Compound & Space group & Functional & Absorption of a small sphere in water (400 to 700 nm) [μm²/μm³] & Absorption of a small sphere in water (700 to 1350 nm) [μm²/μm³] \\
\hline
Zr2RhPt5 & Pbam, no. 55 & r2SCAN meta-GGA & 6.9 & 2.5 \\
BaRh2In2 & P4/nmm, no. 129 & r2SCAN meta-GGA & 24 & 5.3 \\
ZrNbHgC & P-3m1, no. 164 & r2SCAN meta-GGA & 15 & 5.2 \\
Ba2Ag5Ga4 & Fmmm, no. 69 & r2SCAN meta-GGA & 20 & 4.7 \\
AuSi & C2/m, no. 12 & r2SCAN meta-GGA & 8.1 & 1.7 \\
Ag4Zn5Sn & Immm, no. 71 & r2SCAN meta-GGA & 17 & 2.3 \\
Co3RhAl4 & P4/mmm, no. 123 & r2SCAN meta-GGA & 19 & 7.1 \\
CoCu7 & Fm-3m & r2SCAN meta-GGA & 23 & 2.6 \\